[PBEsol] BiZr2Sb (#160), -2.25% [0001] uniaxial strain, lateral dimensions fixed: density of states within about 0.2 eV of the Fermi level = 0.280 states/eV per atom, mean Fermi velocity = 3.090 10⁵ m/s, energy relative to the unstrained cell = 5.698 meV/atom, uniaxial stress, positive in tension = -3.315 GPa
[PET-OMat-S (machine-learned potential)] LaAgAlSi2 (I4mm): formation energy = -0.35 eV/atom